Calculated properties

Rh in Fm-3m, pair of carbon and oxygen interstitials, supercell, N_sites = 108; PBEsol on rescaled r2SCAN geometries (remark: not checked against measurements; may not be converged with the cell's size); binding energy (most stable structure identified, positive for attraction and negative for repulsion) 0.025 eV
Cu in Fm-3m, Co-P complex formed by replacing two Cu atoms with one Co and one P, supercell, N_sites = 108; PBEsol on rescaled r2SCAN geometries (remark: the same calculation in r2SCAN missed its lab check on indium's pairs in Cu and Ag); binding energy (most stable structure identified, positive for attraction and negative for repulsion) 0.233 eV
Ru in P6_3/mmc, no. 194, Cl-H complex (off-center substitutional Cl at the Ru site, interstitial H), 96-site supercell, 4.85 Å apart, sharing no host neighbours, Cl beside 3 Ru, H beside 6 Ru; PBEsol on rescaled r2SCAN geometries (remark: not checked against measurements; may include binding to the vacancy beside Cl); binding energy Eb (positive values indicate an attractive interaction) -0.021 eV
Mo in Im-3m, interstitial-substitutional N-P pair (P on the Mo site), supercell of 108 sites, d_pair = 1.73 Å, no host neighbors in common, CN(N–Mo) = 5; DFT (r2SCAN) (remark: not checked against measurements; the interaction reaches far, so further shells and periodic images may matter); binding energy Eb (positive values indicate an attractive interaction) 0.705 eV
RuAl in Pm-3m, Mn-O pair (Mn on Al's site and interstitial O), CsCl type structure, 108-site supercell, 1.95 Å apart, sharing no host neighbours, O beside 1 Al; RPBE on rescaled r2SCAN geometries (remark: not checked against measurements; the lone Mn would take another site where the host is poor in Ru); binding energy Eb (positive values indicate an attractive interaction) -0.374 eV